Computed values

Cs3Nb2S11 in C2/c, No. 15 by mTASK => theoretical electronic band gap 2.3 eV
Ni4Se in P-42_1c, No. 114 by DFT (r2SCAN) => theoretical electronic band gap 0.0 eV
PbTi4O9 in C2, No. 5, using the PbGe4O9 cell parameters by GW (G0W0 from HSE06) => theoretical electronic band gap 5.2 eV
CrPt5P in P4/mmm, No. 123, (110)-layered antiferromagnetic order by DFT (r2SCAN) => theoretical electronic band gap 0.0 eV
Hf2Mo in C2/m, No. 12 by hybrid DFT (HSE06) => theoretical electronic band gap 0.0 eV
CrGeAl2 in I4/mmm, No. 139, applied [100]–[001] shear of +1.8% by MS-B86bl => theoretical electronic band gap 0.0 eV
BaAgAsS4 in I-4, No. 82 by hybrid DFT (HSE06) => theoretical electronic band gap 3.0 eV
Ba3GaO4F in I4/mcm by hybrid DFT (HSE06) => theoretical electronic band gap 5.7 eV
Pd8Ge in I4/mmm by hybrid DFT (HSE06) => theoretical electronic band gap 0.0 eV
MnCoSb3 in Cmmm, No. 65 by r2SCAN+rVV10 => theoretical electronic band gap 0.0 eV
In4GaScSb6 in Pmm2, No. 25 by DFT (PBEsol) => theoretical electronic band gap 0.2 eV
La2GaAl2Sb in P-6m2, No. 187 by optB88-vdW => theoretical electronic band gap 0.0 eV
Hf2VNi3 in R-3m, No. 166 by DFT-LDA => theoretical electronic band gap 0.0 eV
Sc6TeO12 in R-3, No. 148, pressurized to 4 GPa by GW (G0W0 from PBE) => theoretical electronic band gap 5.9 eV
Lu2Fe17 in R-3m, No. 166 by PBEsol+DMFT => theoretical electronic band gap 0.0 eV
Y3Sc3AsSe5 in Cm, No. 8, using the Y3Sc3AsS5 cell parameters by hybrid DFT (HSE06) => theoretical electronic band gap 0.0 eV